Simulation summary

Q: What does PET-OMat-S (machine-learned potential) give for TiAs2 in P6422 (remark: without LO-TO splitting)?
A: The highest zone-center phonon is 230 cm-1.

Task: estimate the DFT-HSE06 result for Cl6Cu2GePb in No. 148 (remark: doubtful: the cell's symmetry or starting geometry may have kept it from a lower structure; without LO-TO splitting).
Answer: highest zone-center phonon 243 cm-1

Q: What does MACE-MPA-0 (machine-learned potential) give for In2TaTi3 in No. 123 (remark: without LO-TO splitting)?
A: The highest zone-center phonon is 221 cm-1.

Q: What does DFT-PBEsol give for Sn3As2SeS5 in P1 (-1% biaxial strain in the (010) plane) (remark: without LO-TO splitting)?
A: The highest zone-center phonon is 343 cm-1.

Task: estimate the PET-MAD-S 1.6 (machine-learned potential) result for Cu5Si in No. 189 (-2% [11-20] uniaxial strain) (remark: without LO-TO splitting).
Answer: highest zone-center phonon 292 cm-1

Task: estimate the DFT-r2SCAN result for CuLuO2 in No. 194 (remark: without LO-TO splitting).
Answer: highest zone-center phonon 743 cm-1

Task: estimate the DFT-r2SCAN result for MnC4 in Pnnm (on the lattice of MnB4) (remark: doubtful; without LO-TO splitting).
Answer: highest zone-center phonon 1504 cm-1

Q: What does DFT-PBEsol give for Nb5C2N3 in P-6m2 (remark: without LO-TO splitting)?
A: The highest zone-center phonon is 679 cm-1.

Q: What does DFT-PBEsol give for ordered Sc0.625In0.375N in No. 71 (remark: without LO-TO splitting)?
A: The highest zone-center phonon is 598 cm-1.

Q: What does MACE-MPA-0 (machine-learned potential) give for N2SiSr in No. 64 (remark: without LO-TO splitting)?
A: The highest zone-center phonon is 1002 cm-1.

Task: estimate the DFT-HSE06 result for PbSc2 in No. 194 (keeping the Sc2Sn lattice) (remark: without LO-TO splitting).
Answer: highest zone-center phonon 242 cm-1

Task: estimate the HISS result for ZrTa2C in Cmmm (-1% biaxial strain in the (001) plane) (remark: without LO-TO splitting).
Answer: highest zone-center phonon 777 cm-1